DFT (PBEsol) predicts that Na3Li3CdBr8 (C2/m) has a lattice constant a of 11.39 Å, a lattice constant b of 11.40 Å and a lattice constant c of 7.973 Å. DFT (PBE) gives Si on the Al site (Si_{Al}) (4-fold site) in Al2NP (R3m) (x_Si = 12.5%) a lattice constant a of 3.460 Å, a lattice constant c of 17.41 Å, a mean distance from the doped site to its nearest neighbour of 1.832 Å and a change in volume per atom of -1.584 %. DFT (PBEsol) gives Ge on the Ga site (Ge_{Ga}) (site 1 of 3) in ordered Al0.5Ga0.5As (Cm) (x_Ge = 11.1%) a lattice constant a of 14.90 Å, a lattice constant b of 4.034 Å, a lattice constant c of 9.583 Å, a mean distance from the doped site to its 4 nearest neighbours of 2.495 Å and a change in volume per atom of 0.634 %. rev-vdW-DF2 predicts that In on the Pt site (In_{Pt}) (next to 3 S, 1 Se and 2 Te) in Pt3TeS3Se2 (Cm) (1 out of 9) has a lattice constant a of 11.98 Å, a lattice constant b of 3.740 Å, a lattice constant c of 8.254 Å, a mean distance from the doped site to its 6 nearest neighbours of 2.729 Å and a change in volume per atom of 3.369 %. DFT (PBEsol) gives Sn on the Sb site (Sn_{Sb}) (next to 3 Al and 1 In) in ordered In0.8Al0.2P0.6Sb0.4 (Cm) (1 out of 6) a lattice constant a of 7.390 Å, a lattice constant b of 4.273 Å, a lattice constant c of 17.81 Å, a mean distance from the doped site to its 4 nearest neighbours of 2.663 Å and a change in volume per atom of 0.047 %. DFT (PBEsol) predicts that zinc cadmium telluride (ZnCd5Te6) (P31m) has a lattice constant a of 7.823 Å and a lattice constant c of 7.417 Å. DFT (PBE) predicts that Bi on the Si site (Bi_{Si}) (site 1 of 3) in 6H-silicon carbide (1 out of 24) has a lattice constant a of 3.123 Å, a lattice constant c of 15.33 Å, a mean distance from the doped site to its 4 nearest neighbours of 2.164 Å and a change in volume per atom of 2.794 %. DFT (PBEsol) gives Ti on the Ga site (Ti_{Ga}) in ordered Al0.75Ga0.25N (Pm-3m) (1 out of 4) a lattice constant a of 4.103 Å, a mean distance from the doped site to its 6 nearest neighbours of 2.073 Å and a change in volume per atom of 0.562 %. DFT (r2SCAN) gives gold thallium selenide (AuTlSe2) (I-4m2) a lattice constant a of 3.777 Å, a lattice constant c of 14.52 Å, a density of 8.965 g/cm³, a mean distance to the nearest neighbour of 2.718 Å and a shortest distance between two atoms of 2.519 Å. DFT (PBEsol) gives CSi3 (P3m1) a lattice constant a of 3.373 Å and a lattice constant c of 5.905 Å. r2SCAN+D3(BJ) gives C on the Ga site (C_{Ga}) in 2H beta-gallium(II) selenide (1 out of 16) a lattice constant a of 3.737 Å, a lattice constant c of 15.97 Å, a mean distance from the doped site to its 4 nearest neighbours of 2.117 Å and a change in volume per atom of -2.271 %. DFT (PBEsol) predicts that La on the Sm site (La_{Sm}) in NaCl-type SmO (x_La = 25%) has a lattice constant a of 4.986 Å, a mean distance from the doped site to its 6 nearest neighbours of 2.493 Å and a change in volume per atom of 2.607 %.